Simulation summary

Q: What does DFT-r2SCAN give for Hf<sub>8</sub>CN<sub>5</sub> (space group Cm, #8)?
A: The density of states within about 0.4 eV of the Fermi level is 0.449 states/eV per atom.

Task: estimate the SevenNet-0 (machine-learned potential) result for ordered Rb<sub>0.8</sub>K<sub>0.2</sub>H (space group R-3m, #166).
Answer: lowest optical phonon at the zone centre (negative if imaginary) 31.32 cm⁻¹